DFT results

At the r2SCAN level, In₃Cu₅O₄ (indium copper oxide) [Cm, monoclinic] (6 GPa) shows a lattice constant a of 5.776 Å, a lattice constant b of 6.009 Å, a lattice constant c of 10.21 Å, a density of 6.806 g/cm³, a mean distance to the nearest neighbour of 1.900 Å and a shortest distance from Cu to its first shell of neighbours of 1.780 Å.